Calculated properties

Task: estimate the DFT (PBEsol) result for the (0001) Ir₂Co surface in No. 164 (19.1 Å thick film).
Answer: work function 5.54 eV

Q: What does DFT (PBEsol) give for a (0001)-oriented slab of silver (~7 Å thick)?
A: The work function is 4.57 eV.

Q: What does DFT (PBE) give for the (100) WGeSi surface in No. 107 (8.2 Å thick film)?
A: The work function is 4.83 eV.

Task: estimate the DFT (PBE) result for the (11-20) Nb₂TaP₃ surface in No. 187 (8.3 Å thick film).
Answer: work function 4.09 eV

Q: What does DFT (PBEsol) give for the (10-10) PbMg₅ surface in No. 189 (19.3 Å thick film)?
A: The work function is 3.49 eV.

Q: What does r2SCAN meta-GGA give for the (100) Ru₂YSi₂ surface in No. 139 (6.2 Å thick film)?
A: The work function is 4.42 eV.

Q: What does PBE+D3 give for the (111) L12-ordered CuAu₃ surface (11.5 Å thick film) (remark: doubtful: the k-mesh, or the interpolation on it, may be too coarse)?
A: The work function is 5.09 eV.

Q: What does DFT-LDA give for the (11-20) 2H-NbLiS₂ surface in No. 194 (5.0 Å thick film)?
A: The work function is 4.50 eV.

Q: What does optB88-vdW give for an ultrathin sheet of SnTaSe₄ in No. 10 (1 ML)?
A: The work function is 5.53 eV.

Task: estimate the DFT (PBE) result for the (010) HgPd₂Pt surface in No. 12 (8.7 Å thick film).
Answer: work function 4.80 eV

Q: What does DFT (PBEsol) give for the (110) V₄Ta surface in No. 12 (12.2 Å thick film)?
A: The work function is 4.39 eV.

Q: What does r2SCAN meta-GGA give for the (111) surface of L12 Pd3Sn in Pm-3m (6.9 Å film)?
A: The work function is 4.72 eV.

Q: What does DFT (PBEsol) give for the (010) NiFeB₂ surface in No. 31 (10.2 Å thick film) (remark: doubtful)?
A: The work function is 4.52 eV.

Task: estimate the DFT (PBE) result for the (110) InAuMnZr surface in No. 99 (7.4 Å thick film).
Answer: work function 4.13 eV

Task: estimate the RPBE result for the (11-20) CoRh surface in No. 187 (8.0 Å thick film).
Answer: work function 4.26 eV

Q: What does DFT (PBE) give for the (001) surface of FeCoNi in P2/m (18.2 Å film)?
A: The work function is 4.99 eV.

Q: What does DFT-LDA give for the (001) TiGeSi surface in No. 15 (8.6 Å thick film)?
A: The work function is 4.10 eV.

Q: What does r2SCAN meta-GGA give for an ultrathin sheet of MoSnS₄ in No. 8 (1 ML)?
A: The work function is 6.08 eV.

Q: What does RPBE give for a sheet of TiSSe (remark: doubtful)?
A: The work function is 5.23 eV.

Q: What does PW91 give for an ultrathin sheet of MoSeTe in No. 156 (4-layer) (remark: doubtful)?
A: The work function is 4.09 eV.

Q: What does r²SCAN+rVV10 give for the (100) surface of TiW2 in Fmmm (6.3 Å film)?
A: The work function is 3.99 eV.

Q: What does DFT (PBEsol) give for the (100) orthorhombic copper germanium selenide surface (8.0 Å thick film)?
A: The work function is 5.05 eV.

Task: estimate the DFT (PBEsol) result for the (100) Co₃V surface in No. 139 (5.2 Å thick film) (remark: doubtful).
Answer: work function 4.68 eV

Task: estimate the DFT (PBE) result for the (10-10) NiCuTe₂ surface in No. 164 (14.3 Å thick film).
Answer: work function 4.80 eV